Compound; Space group; System; Method; Remark; Result
MoOI3 adsorbed on Si-terminated Mo5Si3(110); -; -; detailed balance with unit sticking on r2SCAN+rVV10//rev-vdW-DF2; the same calculation in rev-vdW-DF2 missed its lab check on binding energies; "log10 of the desorption rate constant in s⁻¹ (200 °C) -24.7; log10 of the desorption rate constant in s⁻¹ (300 °C) -16.9; log10 of the desorption rate constant in s⁻¹ (400 °C) -11.5"
a-In-W-O (In:W = 14:1) containing an H_i defect; -; -; HSE06 (relaxed in HSE06); "a learned potential made the glass; not checked against measurements; the RPA puts such levels lower in energy; single trapped electrons weren't searched, and may be lower in hybrids; some of its traps are shallow in r2SCAN, and may ionise in a larger cell"; "standard deviation over sites of the transition level (+1/-1) 0.17 eV; standard deviation over sites of the transition level (+1/-1, after any downhill hop at each charge) 0.15 eV"
(0001)-oriented α-Al2O3 with a bare surface; -; "band of the antisymmetric Si-C stretch of CH3 bonded to Si (mixed with the rock of CH3 bonded to Si; skeletal bend at Si bonded to two C, N and O; the higher in wavenumber of 2 such; one mode per cell) at the reacting site after the step SiMe2(NMe2)2 → SiMe2(NMe2)* + NMe2*, 1.4 nm² supercell"; r2SCAN+rVV10; "such values missed their lab check in r2SCAN+rVV10; other bonds also changed, which the equation doesn't show; the product may have lower forms"; "harmonic wavenumber 829 cm-1; harmonic wavenumber with D in place of H 744 cm-1"
a-GaZnO (Ga:Zn = 1:5); -; "O atom (bonded to 1 Ga and 3 Zn; 2.99 Å from the defect) at an O vacancy (charge +2; the missing O was bonded to 1 Ga and 2 Zn; nearest metals Zn at 2.2 Å, Zn at 2.3 Å, Ga at 2.7 Å, Ga at 3.1 Å and Zn at 3.3 Å)"; r2SCAN meta-GGA; "not checked against measurements; a learned potential made the glass; includes a lasting rearrangement of the glass; without the cell's charged background, about 0.2 eV higher per unit of positive charge; with the core hole its sign may differ"; "initial-state O 1s binding-energy shift (relative to its element's mean in the defect-free film) 0.76 eV; initial-state O 1s binding-energy shift (relative to the same atom without the defect) 0.44 eV"
zinc-blende InP; F-43m; Se_{P}–Be_{In}, charge 0, C3v symmetry, local vibrational mode: the 3rd highest of 4, in a phonon gap; r2SCAN meta-GGA; less sure, as it changed much with one k-point; "share of the mode's kinetic energy (on the defect's Be) 0.44; share of the mode's kinetic energy (on a P 2.23 Å from the defect's Be, the highest in share of 3 such) 0.18; share of the mode's kinetic energy (on a P 2.23 Å from the defect's Be, the 2nd highest in share of 3 such) 0.11; share of the mode's kinetic energy (on a P 2.23 Å from the defect's Be, the 3rd highest in share of 3 such) 0.07; angle of the motion from a ⟨111⟩ direction (for the defect's Be) 7 degrees"
one Si atom on free-standing monolayer 1H-WS2 with one S vacancy in the upper face; -; -; RPBE-D3(0) on r2SCAN+rVV10 geometries; barely checked against measurements; "binding energy (at its deepest site, against the free atom, positive if bound) 3.49 eV; energy relative to an adatom on the pristine sheet (at its deepest site) -2.08 eV"
gaseous Ge(NCO)4; -; name: tetrakis(isocyanato)germane; binary-encounter-Bethe (BEB) theory on G0W0 levels//ωB97X-D3(BJ); not checked against measurements; "electron-impact ionization rate coefficient (Maxwellian electrons, kT = 2 eV) 1.7e-16 m³/s; electron-impact ionization rate coefficient (Maxwellian electrons, kT = 3 eV) 1.9e-15 m³/s; electron-impact ionization rate coefficient (Maxwellian electrons, kT = 5 eV) 1.6e-14 m³/s; electron-impact ionization rate coefficient (Maxwellian electrons, kT = 10 eV) 1.1e-13 m³/s"
O vacancy in a sandwich of monoclinic ZrO2(010) between TiN(001) electrodes; -; site in the monoclinic-phase ZrO2 film with 3 Zr bonds, 7.2 Å from the electrode's outermost plane at interface 1, 9.2×10¹³ cm⁻²; HSE06 hybrid DFT; "one site in one model; includes a wider rearrangement of the stack; not checked against measurements"; scavenging energy to move this site's O into the electrode (negative if favourable) (on an inner site of the electrode's N in its middle plane, which is pushed towards the interface or into it) 7.51 eV